We ran r²SCAN on LiAgReI6 [R3, #146] and found that its net magnetization is 0.3 μ_B/atom.

We ran PBEsol on PdNi [R-3m, #166] and found that its net magnetization is 0.5 μ_B/atom.